DFT results

Q: What does r²SCAN give for Ga3GePd2Y3 [P-62m]?
A: The cell volume per atom is 20.0 Å³ per atom.